hydroxylated α-cristobalite SiO2(101) (single silanols, 4.9 OH/nm²), C atom (in C10H18HfNO; bonded to 3 H and C; one of 2 alike) of the adsorbed product of the step O-Hf(C5H5)(NMe2)2* + iPrOH → O-Hf(C5H5)(NMe2)(OiPr)* + HNMe2 (earlier: HfCp(NMe2)3 binds at O-H and loses NMe2 as HNMe2), 0.61 nm⁻² coverage; r2SCAN ΔSCF on r2SCAN+rVV10 geometries (remark: not checked against measurements; the product may have lower forms); carbon 1s binding-energy shift relative to gas-phase (CH3)2CHOH C bonded to 3 H and C, averaged over 2 such atoms -0.61 eV; initial-state part of the C 1s shift (relative to C bonded to 3 H and C in gaseous iPrOH, a mean over 2 such atoms) 0.40 eV; final-state (screening) part of the C 1s shift (relative to C bonded to 3 H and C in gaseous iPrOH, a mean over 2 such atoms) -1.01 eV
dissociation of adsorbed Al(CH3)F2 into adsorbed Al(CH3)F and F on Pt(111); harmonic transition-state theory on rev-vdW-DF2 (remark: this method missed its lab check on barriers; a bond is so stretched that an adsorbate may be little more than its pieces); log10 of the forward rate constant in s⁻¹ at 200 °C -2.6; log10 of the forward rate constant in s⁻¹ at 300 °C 0.3; log10 of the forward rate constant in s⁻¹ at 400 °C 2.1; 300 °C reverse rate constant per site at unit coverages, log10(k/s⁻¹) 13.1
interstitial H near the interface of HfO2/SiO2 on Si(110), 6.5 Å into the Si from interface 1, the upper (110) face of Si against SiO2, bonded to 2 Si at charge +1, bonded to 1 Si at charge -1; HSE06 (remark: one site in one model; this method missed its lab check); energy of the +1/-1 charge transition level above the valence-band maximum of silicon 0.78 eV; trap depth below the Si conduction band, +1/-1 transition 0.34 eV; thermodynamic charge-state transition energy (+1/-1) measured from the valence band top of amorphous SiO2 4.34 eV; E_CBM(a-SiO2) − ε(+1/-1) 3.13 eV; thermodynamic charge-state transition energy (+1/-1) measured from the valence band top of amorphous HfO2 3.66 eV; E_CBM(a-HfO2) − ε(+1/-1) 1.90 eV
Al1 Ti1 in No. 123, freestanding 1.39 nm (111) film, slab of 6 atomic layers, Miller indices based on the 4-atom cell; RPBE on rescaled r2SCAN geometries (remark: not checked against measurements); per-atom excess energy E_exc vs. bulk (0 K) 0.227 eV per atom; excess energy normalized by the nominal surface area at 0 K 1.54 J/m2
GaN(0001) with an overlayer of Al2O3, Ga vacancy (charge -3; 6.1 Å into the GaN from the interface at the Ga face (0001) of GaN; nearest its centre are N at 2.1 Å, N at 2.1 Å and N at 2.1 Å) in a stack; PBEsol on HSE06 geometries (remark: atoms' shifts narrowly missed their lab check; one small model of the interface; the glass has partly ordered); defect-induced initial-state N 1s core-level shift for one atom 3.2 Å from the defect center -1.05 eV
monoclinic Ga2O3, (Li_Ga–V_O) defect complex, charge -1, spin 1/2, on the O site with 3 Ga at a mean 1.91 Å and the Ga site with 6 O at a mean 2.00 Å, about C1 symmetry, nucleus: O with 3 Ga at 1.84 to 1.95 Å, 3.53 Å from the atom with the most spin; r2SCAN on HSE06 geometries (remark: this charge is never the stable one; in a test radical the isotropic part was over 25% off the all-electron value); ¹⁷O isotropic hyperfine coupling constant -13.2 MHz; anisotropic ¹⁷O hyperfine coupling constant b (A∥ = a + 2b) -2.54 MHz
SiH3CH3/C54-TiSi2(111) (Si termination, I precoverage 5.9 nm⁻²), cell cross-section 1.36 nm^2; r2SCAN+rVV10//rev-vdW-DF2 (remark: the same calculation in rev-vdW-DF2 missed its lab check on clean surfaces; the layer has a lower arrangement that the search missed); ΔE_ads (negative for stable adsorption) -0.29 eV
Co(CO)3(NO) adsorbed on Co/Si-terminated CoSi(100) precovered with 6.8 Cl per nm², 1.17 nm² cell; r2SCAN+rVV10//rev-vdW-DF2 (remark: the slab's lower magnetic state isn't used; a rough estimate, and no saddle; the path's top lies elsewhere); energy for the molecule to squeeze through the adlayer, with the gas-phase molecule as zero 0.56 eV
aqueous cleavage of the Si-H bond of SiF3-H by F⁻ with NH4⁺, with 3 extra water molecules treated explicitly, 1 mol L⁻¹ preassembled etchant, via an associative pathway; ωB97M-V/SMD//B3LYP-D4 (remark: this method missed its lab check); reactant complex (RC) electronic energy relative to infinitely separated reactants -20.6 kJ/mol; electronic energy of formation of the first intermediate (adduct) from the isolated reactants -93.2 kJ/mol; relative electronic energy of TS2 (Si–O bond forming, separated reactants = 0) -76.0 kJ/mol; electronic energy of the adduct intermediate IM2 with respect to the separated reactants -88.6 kJ/mol; electronic energy of the third transition state relative to the separated reactants (Si-H breaks and 3 H transfers) -22.1 kJ/mol; electronic energy of the post-reaction complex with respect to the separated reactants -153.2 kJ/mol
aminated monoclinic HfO2(001) (bridging NH2: 3.8 nm⁻², bridging OH: 3.8 nm⁻²), Cl atom (bonded to Cl; accepting an H bond from N) of intact adsorbed Cl2, 0.95 nm⁻² coverage; r2SCAN+rVV10 (remark: the surface is metastable, as it has a lower form; at best metastable, as a reacted form is lower; a bond of the surface opens); chlorine–chlorine bond length 2.32 angstrom; H-bond distance as acceptor, measured to the H on the donor N 2.58 angstrom; height z (z = 0 at the top heavy atom of the adsorbate-free surface) 2.0 angstrom
an O vacancy with added 2 F near the interface of amorphous HfO2 on amorphous InGaZnO4, 2.0 Å into the amorphous InGaZnO4 from interface 2; HISS (remark: one site in one model; the defect moves or rebonds away from this site; involves a charge at which the stack's own anions bond to each other; the same calculation in HSE06 missed its lab check); thermodynamic charge-state transition energy (+2/0) measured from the valence band top of amorphous InGaZnO4 2.32 eV
adsorbed CNH → adsorbed CN + adsorbed H on η2-CuAl(001) with Al/Cu termination, lattice axes labelled so that b < c < a; harmonic transition-state theory on optB88-vdW//rev-vdW-DF2 (remark: the same calculation in rev-vdW-DF2 missed its lab check on barriers); log10 of the forward rate constant in s⁻¹ at 200 °C 7.4; log10 of the forward rate constant in s⁻¹ at 300 °C 8.6; log10 of the forward rate constant in s⁻¹ at 400 °C 9.5; 300 °C reverse rate constant per site at unit coverages, log10(k/s⁻¹) 0.2
amorphous InGaZnO4 with a low mass density of 4.75 g cm⁻³, O atom (bonded to 1 In, 1 Ga and 1 Zn; to 1 In, 1 Ga and 2 Zn without the defect; 2.11 Å from the defect) at an O vacancy (charge +2; the missing O was bonded to 2 Ga and 2 Zn; nearest metals Ga at 1.7 Å, Zn at 2.1 Å, Ga at 2.5 Å, Zn at 2.7 Å and Ga at 3.1 Å); HSE06 on r2SCAN geometries (remark: such values missed their lab check; a learned potential made the glass; includes a lasting rearrangement of the glass; the sign means little, as η is near 1); oxygen-17 quadrupolar coupling C_Q -4.11 MHz
gaseous WFCl, name: chlorofluorotungsten; r2SCAN-D4//ωB97X-D3(BJ) (remark: not checked against measurements; a ground state's spin is unsure; this method's vertical and adiabatic electronic energies are in an impossible order, so at least one is poor); EA (adiabatic) 1.65 eV; anion vertical electron detachment energy (VEDE) 1.62 eV
GaAs (F-43m) with Hf on 6.25% of the Ga sites (1.4×10²¹ cm⁻³), periodic array of neutral dopants, at the undoped r2SCAN lattice, no spin-orbit coupling; r2SCAN (remark: not checked against measurements); mean energy of the lowest Hf d resonance in the minority spin channel of the conduction band relative to the VBM 2.17 eV; bottom of the lowest Hf d level in the minority-spin channel of the conduction band, relative to the valence band maximum 1.64 eV; E_top − E_VBM of the lowest minority-spin Hf d resonance in the conduction band 2.94 eV; percent occupancy of the lowest minority-spin Hf d resonant level in the conduction band 0.0 %; Hf character of the lowest minority spin Hf d-derived conduction-band level 40 %
gas-phase dissociation Ni(CO)3(CNMe)⁻ (in loosely held pieces) → Ni(CO)2(CNMe)⁻ + CO, CNMe: methyl isocyanide; ωB97M-V//ωB97X-D3(BJ) (remark: not checked against measurements; the double hybrid and the other functionals disagree); dissociation energy (T = 0 K) 0.75 eV
C in Fd-3m, O on C's site next to O on C's site, charge -1, spin 1/2, about Cs symmetry, nucleus: C with 3 C at 1.46 to 1.47 Å, 4.36 Å from the atom with the most spin; HSE06; smallest-magnitude principal component of the carbon-13 HFC tensor 13.0 MHz; ¹³C hyperfine principal value A2 (intermediate in magnitude) 13.0 MHz; ¹³C hyperfine principal value Azz (largest in magnitude) 31.7 MHz; core-polarization correction to the ¹³C Fermi-contact hyperfine coupling -7.08 MHz
otherwise clean Ge(001)-2×1, reaction PHC(CH3)3* → PC(CH3)3* + H* (decomposition of an adsorbed fragment; the group's H moves to a surface Ge atom that is three or more bonds from its site, and its P atom bonds to a surface Ge atom that is two bonds from its site) at the two atoms of one dimer (Ge-PHC(CH3)3 and Ge-H), 2.56 nm² cell; RPBE//r2SCAN+rVV10 (remark: not checked against measurements); reaction energy 0.35 eV; ΔEr (product at best site found) 0.01 eV
gas-phase dissociation CrCp(OH) → Cr(OH) + Cp; r2SCAN-D4//ωB97X-D3(BJ) (remark: not checked against measurements); bond dissociation energy (BDE) at 0 K 3.11 eV
the reaction NH3* → NH2* + H* on Rh(111) precovered with 3.0 PF3 per nm², 1.01 nm² cell; harmonic transition-state theory on rev-vdW-DF2 (remark: this method missed its lab check on clean surfaces' barriers; any barrier to entering the layer is left out); log10(reaction probability per collision from the gas) at 300 °C, site blocking by the layer ignored -3.9
In-Ga-Zn oxide (amorphous, 2:1:1 metal atomic ratio), O atom (bonded to 1 Ga and 3 Zn; 3.04 Å from the defect) at an O vacancy (charge +2; the missing O was bonded to 1 In, 2 Ga and 1 Zn; nearest metals Ga at 2.1 Å, Ga at 2.3 Å, In at 2.7 Å, Ga at 3.0 Å and Zn at 3.0 Å); LAK on r2SCAN geometries (remark: such values missed their lab check; a learned potential made the glass; includes a lasting rearrangement of the glass); oxygen-17 quadrupolar coupling C_Q 3.01 MHz
regular Si-Si bond with added H and OH near the interface of SiO2 on Si0.5Ge0.5(001) strained to Si, distance from interface 1 into the Si0.5Ge0.5: 1.6 Å; HSE06 (remark: one site in one model; its rebonding leaves an atom further out short of a bond; its depth differs with its charge); net spin moment of the cell at charge +1 1 Bohr magnetons; largest Hirshfeld-projected spin on any one atom, an Ge atom, charge state +1 0.52 Bohr magnetons
gaseous Si2F6, name: hexafluorodisilane; binary-encounter-Bethe (BEB) theory on G0W0 levels//ωB97X-D3(BJ) (remark: not checked against measurements); total electron-impact ionization cross section Q_ion(15 eV) 0.0849 Å²; total electron-impact ionization cross section Q_ion(20 eV) 1.12 Å²; total electron-impact ionization cross section Q_ion(30 eV) 4.56 Å²; total electron-impact ionization cross section Q_ion(50 eV) 8.39 Å²; total electron-impact ionization cross section Q_ion(70 eV) 10.1 Å²; total electron-impact ionization cross section Q_ion(100 eV) 10.9 Å²
C_Si near the nitrided SiO2/4H-SiC(11-20) interface, in 4H-SiC, 6.8 Å from interface 1, site coordinated by 4 C; HSE06 (remark: one site in one model; shallow levels aren't counted); stable charge state q for all Fermi levels in the 4H-SiC gap 0.00 e
Hf1 O4 Si1 in No. 141, (V_O–V_O) defect complex, charge state +2; r2SCAN (remark: such values missed their lab check); oxygen 1s initial-state chemical shift in binding energy, referenced to the perfect lattice and averaged over the 2 atoms in the lower-valued of 2 distinct sets lying 2.5 Å from the centre of the defect 0.76 eV; initial-state O 1s core-level binding energy shift relative to the pristine crystal, averaged over 2 atoms at 2.5 Å from the defect center (higher value of 2 inequivalent site types at that distance) 0.90 eV; average change in oxygen 1s binding energy from its perfect-crystal value for 2 atoms 3.0 Å from the defect center (initial-state approximation) 1.04 eV; average change in oxygen 1s binding energy from its perfect-crystal value for 4 atoms 3.7 Å from the defect center (initial-state approximation) 0.79 eV; oxygen 1s initial-state chemical shift in binding energy, referenced to the perfect lattice and averaged over the 2 atoms in the lower-valued of 2 distinct sets lying 4.0 Å from the centre of the defect 0.54 eV; initial-state O 1s core-level binding energy shift relative to the pristine crystal, averaged over 2 atoms at 4.0 Å from the defect center (higher value of 2 inequivalent site types at that distance) 0.85 eV
gaseous AsH2(OEt), name: ethoxyarsine; binary-encounter-Bethe (BEB) theory on G0W0 levels//ωB97X-D3(BJ) (remark: not checked against measurements); total electron-impact ionization cross section Q_ion(100 eV) 11.9 Å²; total electron-impact ionization cross section Q_ion(200 eV) 9.32 Å²; total electron-impact ionization cross section Q_ion(500 eV) 5.43 Å²; total electron-impact ionization cross section Q_ion(1000 eV) 3.28 Å²
SiO2/GaN (polar faces), added F atom (bonded to 2 Ga at 1.93 to 1.95 Å with an angle of 145°; 0.2 Å into the GaN from the interface at the Ga face (0001) of GaN) at an N vacancy with added F (charge 0; 0.2 Å into the GaN from the interface at the Ga face (0001) of GaN) in a stack; r2SCAN ΔSCF on HSE06 geometries (remark: atoms' shifts narrowly missed their lab check; one small model of the interface); F 1s BE referenced to the GaN VBM (calibrated to a single experimental peak) 683.95 eV
H adatom on O-precovered, Al-terminated RuAl(100) (22.3 O/nm²), cell cross-section 1.07 nm^2; rev-vdW-DF2 (remark: the surface itself rearranges; may include a further rebuilding of the surface); shortest interfacial H–Ru bond, adsorbate H to surface Ru 1.67 angstrom
BH3* → BH2* + H* step on the (0001) facet of Ru precovered with 1.3 hfac per nm², 1.59 nm² cell, hfac: hexafluoroacetylacetonate; harmonic transition-state theory on rev-vdW-DF2 (remark: this method missed its lab check on clean surfaces' barriers); log10 of the forward rate constant in s⁻¹ at 200 °C 10.9; log10 of the forward rate constant in s⁻¹ at 300 °C 11.4; log10 of the forward rate constant in s⁻¹ at 400 °C 11.7; 300 °C reverse rate constant per site at unit coverages, log10(k/s⁻¹) 11.5
yttrium at the Σ5 (001) twist grain boundary in body-centered cubic molybdenum, A = 0.99 nm² per solute; RPBE (remark: the same calculation in r2SCAN missed its lab check); energy change on moving the solute from a substitutional site in bulk Mo to the most stable segregation site -1.13 eV
CCHCHCC* dissociation into CHCC* and CHC* on Cu(111); rev-vdW-DF2 (remark: not checked against measurements); energy of reaction with all species adsorbed separately 1.47 eV
Al(CH3)3I* → Al(CH3)3* + I*, Al/Cu-terminated θ-CuAl2(101); r2SCAN+rVV10//rev-vdW-DF2 (remark: this method puts whole depositions too far uphill); energy of reaction with all species adsorbed separately -0.55 eV